DFT results

WC (space group P-6m2), O trapped at a vacancy of W, O next to 5 W and 1 C, host C displaced off the lattice sites | DFT (r2SCAN) | shortest O-W interatomic distance: 2.16 Å | shortest O-C interatomic distance: 2.75 Å | O–vacancy distance (vacancy on the nearest ideal C site): 0.08 Å | distance from O to the nearest W vacancy: 2.3 Å